GGA-PBEsol gives a neutral Al-on-Sc antisite (site 1 of 2) in Sc3In2AlN6 (space group P-3m1) (36-atom cell, from the pure elements) a formation enthalpy of 1.95 eV. HSE06 predicts that CoGe2RuSr (100) (space group I-4m2) (6.2 Å film) has a WF of 3.89 eV. r²SCAN predicts that a neutral Li vacancy in LiMgN (space group F-43m) (48-atom cell, from the pure elements) has a formation enthalpy of 2.16 eV. r2SCAN+D3(BJ)-ATM gives a lithium atom occupying a tantalum lattice site (Li_Ta) in D022 tantalum trialuminide (1 in 9) a density of states within about 0.4 eV of the Fermi energy of 0.188 states/eV per atom. GGA-PBEsol predicts that a neutral In vacancy in Ba2InGa3 (space group Fmmm) (24-atom cell) has a density of states within about 0.4 eV of the Fermi energy of 0.655 states/eV per atom. HSEsol gives AgLa2Mg4Pt (110) (space group Amm2) (9.7 Å film) (remark: doubtful: it includes the strain energy of another functional's geometry) a surface energy σ of 1.21 J/m². TASK gives Al2AsGaSb2 (space group I-4m2) a theoretical minimum direct band gap of 1.286 eV. GGA-PBEsol predicts that Nb4SbSe8 (001) (space group F-43m) (15.8 Å film) has a WF of 4.74 eV. GGA-PBEsol gives Zr4NiCu (space group I422) an E_form of -0.24 eV atom⁻¹. GGA-PBEsol gives Co7Ni (space group Fm-3m) an E_form of 0.01 eV atom⁻¹. vdW-DF-C09 predicts that Ag2Pt3 (10-11) (space group R-3m) (7.2 Å film) has a density of states within about 0.2 eV of the Fermi energy of 1.101 states/eV per atom. BEEF-vdW predicts that Bi substituting for Sn (site 3 of 3) in MgLa2Pt3Sn4 (space group C222) (1 in 12) (remark: doubtful: it includes the strain energy of another functional's geometry) has an energy of substitution of 0.32 eV.